DFT results

hydroxylated wurtzite ZnO(0001), with 5.6 bridging OH per nm², surface Zn atom (bonded to 4 O; 1.4 Å below the adsorbate-free surface's top heavy atom) beside intact adsorbed ZnEt2, coverage 0.92 per nm² | PBEsol ΔSCF on r²SCAN+rVV10 geometries (remark: its lab check passed, but had no case like this; the slab has an unscreened polarization field; the slab's own field lowers the top's lines by roughly 0.2 eV against the substrate's; at best metastable, as a reacted form is lower; a bond of the surface opens) | core-level Zn 2p3/2 binding-energy shift (relative to the substrate's own line): 0.42 eV